HSE06+D3 gives AgCuInGaTe4 (I-4) a cell volume per atom of 29 Å^3/atom. r²SCAN predicts that the (111) face of orthorhombic CdSO₄ (Cmcm) has a surface energy γ of 0.5 J m-2. PBEsol predicts that Y2TeSe2 (Immm) (temperature: 300) has a largest eigenvalue of the κ_l tensor at 300 K (Peierls–Boltzmann equation, DFT-PBEsol) of 4.53 W/mK, a PBEsol-BTE mean phonon thermal conductivity at 300 K neglecting phonon-isotope scattering of 3.40 W/mK, a τ_4ph⁻¹/τ_tot⁻¹ of heat-carrying modes (300 K, BTE, PBEsol) of 20.4 %, a Λ_50 (PBEsol phonon BTE, 300 K) of 14.1 nm, an a-axis lattice thermal conductivity at 300 K (BTE, PBEsol) of 3.83 W/mK and a κ_ph,b (300 K, PBEsol BTE) of 4.53 W/mK. r2SCAN0 predicts that monoclinic YPtF₇ (P2₁/c) has an optical permittivity ε_opt of 2.42, a min. optical phonon freq. (Γ point) of 68 cm^-1 and a wavenumber of the highest vibrational mode at the Brillouin zone center with TO–LO splitting of 695 cm^-1. r2SCAN+rVV10 gives tetragonal Mo₂O₃ (P4/mbm) (temperature: 300, grain: 20) a r2SCAN BTE 4ph share of heat-carrying phonon scattering at T = 300 K of 2.3 % and a phonon mean free path at which the normalized cumulative κ_L reaches 0.5 (BTE with r2SCAN, T = 300 K) of 62.5 nm. isotropic Eliashberg theory in r2SCAN predicts that Pd4Se (P-421c) has a r2SCAN superconducting transition temperature from isotropic Eliashberg theory including any spin-orbit correction of 0.0 K. HSE06 predicts that CdMoN2 (P63/mmc) has a calculated energy gap of 0.0 eV. r2SCAN+rVV10 predicts that rhombohedral CdSnBiSb (R3m) has a density ρ of 6.45 g cm⁻³, an energy relative to the most stable decomposition products of 129 meV per atom, a cohesive energy E_c of 2.45 eV/atom and a D(E_F) of 0.28 per eV per atom.